Compound  Case  Functional  Normal kinetic energy of the Mo atom at 15.09 fs [eV]  Normal kinetic energy of the Mo atom at 32.52 fs [eV]  Normal kinetic energy of the Mo atom at 51.47 fs [eV]  Normal kinetic energy of the Mo atom at 71.09 fs [eV]  Normal kinetic energy of the Mo atom at 100.51 fs [eV]  Normal kinetic energy of the Mo atom at 133.2 fs [eV]
F-modified Mo(100) (2.5 F nm⁻² added to the bare surface)  recoil ejection of Mo from the surface, Mo launched straight out along the surface normal, E$_{recoil}$ = 7.291 eV, 9×Mo-Mo + 1×Mo-F bonds, 1.70 Å under the highest atom, A = 0.79 nm², T = 0 K, one run  r2SCAN molecular dynamics  5.61  3.76  2.85  2.15  1.40  0.90